## GeH3Cl in Cmc21
r2SCAN+rVV10 results
net magnetic moment μ: 0.00 μ_B/atom